Computed values

beta-Ga2O3 in C2/m, Hg on Ga's site, charge 0, spin 1/2, on the Ga site with 6 O at a mean 2.00 Å, about C1 symmetry, nucleus: O with 3 Ga at 1.88 to 2.13 Å and 1 Hg at 2.15 Å, 2.15 Å from the atom with the most spin
functional: PBEsol on HSE06 geometries
isotropic hyperfine interaction with the oxygen-17 nucleus: -34.9 MHz
¹⁷O dipolar hyperfine coupling T (A∥ = a_iso + 2T): -31.1 MHz
electric quadrupole interaction constant eQV_zz/h of O-17: 2.95 MHz
Voronoi spin population of the atom: 0.193 electrons

amorphous indium-gallium oxide (1:1 In:Ga), Ga atom (bonded to 5 O; 3.01 Å from the defect) at an O vacancy holding two H (charge 0; as two H on metals; the missing O was bonded to 2 In and 1 Ga; nearest metals Ga at 1.7 Å, In at 2.2 Å, In at 2.2 Å, In at 3.6 Å and Ga at 3.7 Å)
functional: HSE06 on r²SCAN geometries
remark: such values missed their lab check; a learned potential made the glass
⁷¹Ga quadrupolar coupling constant C_Q: 9.4 MHz

CdS in F-43m, in shear on (111) along [11-2], other stresses relaxed
functional: r2SCAN meta-GGA
Cauchy shear stress at 21% shear strain: 1.50 GPa
Cauchy shear stress at 24.5% shear strain: 1.62 GPa
Cauchy shear stress at 28% shear strain: 1.73 GPa
Cauchy shear stress at 31.5% shear strain: 1.83 GPa
Cauchy shear stress at 35% shear strain: 1.95 GPa
Cauchy shear stress at 38.5% shear strain: 2.05 GPa

fluorinated monoclinic HfO2(-111), with 18.3 F per nm², reaction Hf(acnac)3* + F* → Hf vacancy + HfF(acnac)3(g) (acnac = 4-iminopent-2-en-2-olate) at a top Hf atom (originally bonded to 6 F; already out on the surface, 6.3 Å from its lattice site), in a rebuilt form of the surface, 1.31 nm² cell
functional: rev-vdW-DF2//r²SCAN+rVV10
remark: not checked against measurements; crowded by its periodic images; includes a rearrangement of the surface; the surface has many rebuilt forms, and lower ones may exist; the surface is metastable, as it has a lower form
desorption energy of the etching product: 3.14 eV

complexation of aqueous [Hf(OH)4(H2O)2] by C7H6O2 to form [Hf(C7H5O2)(OH)3(H2O)2] with loss of H2O, ligand, in any protonation state: benzoate
functional: ωB97M-V/SMD//B3LYP-D4 with no outer waters
remark: not checked against measurements, and ωB97M-V/SMD's mean absolute error on binding constants is 9.3 log units
log K_eq at 25 °C: 4.5
ΔG°_rxn(25 °C): -25.9 kJ/mol

trisilylamine adsorbed on bare wurtzite ZnO(10-10), associative (non-dissociative) adsorption at 0.75 nm⁻²
functional: r²SCAN+rVV10
remark: at best metastable, as a reacted form is lower in r2SCAN+rVV10
Bader charge on the adsorbate (net, positive for electron loss): 0.13 e
ΔE_vac on adsorption: -0.44 eV

Cu(cyclo[CH2CH2CHCHCH2CHCHCH])(hfac) adsorbed on Al/Cu-terminated θ-CuAl2(101), hfac: hexafluoroacetylacetonate
functional: r²SCAN+rVV10//rev-vdW-DF2
remark: the same calculation in rev-vdW-DF2 missed its lab check; a bond is so stretched that an adsorbate may be little more than its pieces
ΔE_form, energy zero set by solid Cu and CH4, H2O, HF and H2 gases: 17.27 eV

aqueous-phase scission of the silicon–germanium bond in Si(GeH3)(OH)F-GeH3 (a molecular model for SiGe) by the HF2⁻ ion, 1 M etchant, 3 more waters treated explicitly, associative channel
functional: PBE0-D3(BJ)/SMD//B3LYP-D4
remark: this method missed its lab check; the vibrations don't confirm a saddle; ωB97M-V's barriers for Ge and SiGe are far above those from measured etch rates
ΔG‡(25 °C, largest rise from reactants or any earlier minimum): 43.4 kJ/mol
log10(k_Eyring/s⁻¹) per bond at 25 °C with 1 mol/L etchant: 5.2